formula & space group & system & functional & remark & result \\
\hline
MgCdZn2Se4 & Cm & (010) surface, 6.2 Å film & HISS & - & calculated band gap 3.27 eV \\
tetragonal Mg9InGa2 & P4/mmm & - & r²SCAN+D3(BJ)-ATM & - & density of states within about 0.4 eV of the Fermi level 0.368 states/eV per atom \\
triclinic FeTaNbS6 & P1 & - & BEEF-vdW & doubtful & mean electron mass 1.35 electron masses \\
monoclinic TaMo3Se4S2Te2 & Cm & - & r²SCAN+D3(BJ) & - & energy of formation -0.73 eV per atom \\